Pt at the Ir position in rhombohedral Ga4RhIr2Ba (R-3m) (1 in 8) was studied in r²SCAN, where its D(E) averaged from about 0.4 eV below to about 0.4 eV above EF equals 0.400 states/eV per atom.
A neutral Ti vacancy (site 1 of 2) in HfNb2Ti3C6 (C2/m) (36-atom cell) was studied in r2SCAN+SOC, where its D(E) averaged from about 0.4 eV below to about 0.4 eV above EF equals 0.239 states/eV per atom.
tetragonal Ru2VMg (P4/mmm) was studied in r²SCAN, where its D(E) averaged from about 0.4 eV below to about 0.4 eV above EF equals 0.683 states/eV per atom.
Mn at the Sc position in trigonal Al2ScSi2 (P-3m1) (16.7% Mn) was studied in HSE06 (remark: doubtful: the k-mesh, or the interpolation on it, may be too coarse), where its D(E) averaged from about 0.4 eV below to about 0.4 eV above EF equals 0.260 states/eV per atom.
Nb5CrW4 (Cm) was studied in r²SCAN, where its D(E) averaged from about 0.4 eV below to about 0.4 eV above EF equals 0.707 states/eV per atom and its mixing energy relative to Cr3W2 and Nb3W2 in the C2/m structure equals 9.227 meV/atom.
Hg at the Ag position in cubic AgFr2F6 (Fm-3m) (1 in 4) was studied in OFR2 (remark: doubtful: a missing or small moment may come from starting with too little spin, or none), where its D(E) averaged from about 0.4 eV below to about 0.4 eV above EF equals 0.603 states/eV per atom.
monoclinic Al4HgAg7 (C2/m) (far pair) was studied in r2SCAN+D4, where its D(E) averaged from about 0.4 eV below to about 0.4 eV above EF equals 0.239 states/eV per atom.
Within N12, neutral interstitial He in tetragonal Bi2CuPd9 (P4/mmm) (24-atom cell) is found to have a D(E) averaged from about 0.4 eV below to about 0.4 eV above EF of 0.562 states/eV per atom.
orthorhombic Al3Pd5 (Pbam) was studied in r2SCAN-L, where its D(E) averaged from about 0.4 eV below to about 0.4 eV above EF equals 0.329 states/eV per atom.
Within r²SCAN, Ca2Nb3O8 (C2/m) is found to have a D(E) averaged from about 0.4 eV below to about 0.4 eV above EF of 0.279 states/eV per atom.
HfZr3Sb2P2 (P3m1) was studied in r²SCAN, where its D(E) averaged from about 0.4 eV below to about 0.4 eV above EF equals 0.287 states/eV per atom.
Within MS-PBEl, Al at the Rh position in L12 Rh3Ta (Pm-3m) (3.7% Al) is found to have a D(E) averaged from about 0.4 eV below to about 0.4 eV above EF of 0.480 states/eV per atom.